DFT results

crystal & symmetry & case & theory & result & experiment \\
\hline
WAl$_{2}$ & Cmcm, No. 63 & at a pressure of 6 GPa & r2SCAN & lowest optical phonon frequency at Γ (imaginary shown as negative) 134.6 1/cm & - \\
ScSF & Pnma, No. 62 & - & PBEsol & lowest optical phonon frequency at Γ (imaginary shown as negative) 85.62 1/cm; average κ$_{L}$ at 300 K 5.675 W/(m·K); Tr(κ$_{L}$)/3 at 300 K with zero isotopic mass variance 5.683 W/(m·K) & - \\
In2Al3P2Sb3 & R3m & - & PET-OMat-S (machine-learned potential) & lowest optical phonon frequency at Γ (imaginary shown as negative) 31.23 1/cm & - \\
PtNi3Ge2 & P4mm & - & PET-OMat-S (machine-learned potential) & lowest optical phonon frequency at Γ (imaginary shown as negative) 73.88 1/cm & - \\
Na$_{3}$H$_{2}$At & I4/mmm, No. 139 & -2% (001) biaxial strain & r2SCAN & lowest optical phonon frequency at Γ (imaginary shown as negative) 55.28 1/cm; mean electronic dielectric constant ε$_{∞}$ 3.443; zero-frequency electronic refractive index (directional average) 1.856; birefringence (n$_{e}$ − n$_{o}$) 0.013 & - \\
Ir$_{4}$PdPt$_{3}$ & I4/mmm, No. 139 & in the unit cell of Co$_{4}$PdPt$_{3}$ & PBEsol & lowest optical phonon frequency at Γ (imaginary shown as negative) 103.0 1/cm & - \\
monoclinic Ag₂ZnGeS₄ & Pc & - & PET-OMAD-S+D3(BJ) (machine-learned potential) & lowest optical phonon frequency at Γ (imaginary shown as negative) 30.65 1/cm & - \\
ZnTe & - & sheared by +0.75% between the [110] and [001] axes & PBEsol & lowest optical phonon frequency at Γ (imaginary shown as negative) 181.4 1/cm; average κ$_{L}$ at 300 K 23.04 W/(m·K); Tr(κ$_{L}$)/3 at 300 K with zero isotopic mass variance 24.37 W/(m·K) & unstrained ZnTe (cubic, F-43m): thermal conductivity 0.18 W/(cm K), or 18 W/(m K) (300 K) \\
Ba$_{3}$La & Fm$\bar{3}$m, No. 225 & - & WC & lowest optical phonon frequency at Γ (imaginary shown as negative) 66.18 1/cm & - \\
TiNbP2 & P-3m1 & on the lattice of TiWP2 & r2SCAN & lowest optical phonon frequency at Γ (imaginary shown as negative) 223.2 1/cm; basal-plane resistivity due to electron-phonon scattering at 300 K 25.94 μΩ-cm; c-axis ρ$_{e}$-ph at 300 K 26.49 μΩ-cm; electron-phonon mass enhancement parameter λ 0.383; mean free path of electrons at 300 K 5.022 nm & - \\
In$_{3}$GaP$_{3}$As & Amm2, No. 38 & - & r2SCAN & lowest optical phonon frequency at Γ (imaginary shown as negative) 54.71 1/cm & - \\
SnSi5P8 & Pm & - & PET-MAD-S 1.6 (machine-learned potential) & lowest optical phonon frequency at Γ (imaginary shown as negative) -91.35 1/cm & - \\
CaNi3Al2 & P6/mmm & - & r2SCAN & lowest optical phonon frequency at Γ (imaginary shown as negative) 16.88 1/cm & - \\
L21 GdPd$_{2}$In & - & -1% (001) biaxial strain & PBEsol & lowest optical phonon frequency at Γ (imaginary shown as negative) 75.02 1/cm & - \\
AgCuTl$_{2}$Te$_{4}$ & I$\bar{4}$, No. 82 & - & PET-MAD-S 1.6 (machine-learned potential) & lowest optical phonon frequency at Γ (imaginary shown as negative) 37.90 1/cm; average κ$_{L}$ at 300 K 2.777 W/(m·K); 300 K lattice thermal conductivity (LTC) transverse to the c axis 2.777 W/(m·K); lattice thermal conductivity parallel to c (300 K) 2.777 W/(m·K); Tr(κ$_{L}$)/3 at 300 K with zero isotopic mass variance 2.787 W/(m·K) & - \\
RbSiH$_{2}$ & C2, No. 5 & -1% (100) biaxial strain & r2SCAN & lowest optical phonon frequency at Γ (imaginary shown as negative) 57.64 1/cm; mean electronic dielectric constant ε$_{∞}$ 3.204; zero-frequency electronic refractive index (directional average) 1.790 & - \\
InAl$_{4}$BAs$_{6}$ & P3m1, No. 156 & - & SevenNet-0 (machine-learned potential) & lowest optical phonon frequency at Γ (imaginary shown as negative) 34.24 1/cm & - \\
LiPd$_{2}$Sn & Fm$\bar{3}$m, No. 225 & - & r2SCAN & lowest optical phonon frequency at Γ (imaginary shown as negative) 113.8 1/cm & - \\
Rb2CsKAg4Te4 & C2/m & - & HSE06 & lowest optical phonon frequency at Γ (imaginary shown as negative) 30.64 1/cm & - \\
RbLiWO$_{4}$ & I$\bar{4}$, No. 82 & -2.4% [001] uniaxial strain & LDA & lowest optical phonon frequency at Γ (imaginary shown as negative) 90.02 1/cm & - \\
NaScO2 & P63/mmc & - & PBEsol & lowest optical phonon frequency at Γ (imaginary shown as negative) 68.79 1/cm; average κ$_{L}$ at 300 K 11.03 W/(m·K); 300 K lattice thermal conductivity (LTC) transverse to the c axis 13.58 W/(m·K); lattice thermal conductivity parallel to c (300 K) 5.912 W/(m·K); Tr(κ$_{L}$)/3 at 300 K with zero isotopic mass variance 11.03 W/(m·K) & - \\
Sn2Ge5C & Cmm2 & - & LDA & lowest optical phonon frequency at Γ (imaginary shown as negative) 67.63 1/cm & - \\
Hf2GaAl3 & R-3m & - & PET-MAD-S 1.6 (machine-learned potential) & lowest optical phonon frequency at Γ (imaginary shown as negative) 117.4 1/cm & - \\
Sc$_{2}$SiGeO$_{7}$ & Cm, No. 8 & -2.25% (001) biaxial strain & r2SCAN & lowest optical phonon frequency at Γ (imaginary shown as negative) 123.7 1/cm; mean electronic dielectric constant ε$_{∞}$ 3.460; zero-frequency electronic refractive index (directional average) 1.860 & - \\